DFT results

When Pd₉SbTi₂ (space group No. 123) is calculated with DFT-r2SCAN, the colour CIELAB (L*) is 84, the colour CIELAB (a*) is -1, the colour CIELAB (b*) is 3 and the colour CIELAB (C*) is 3.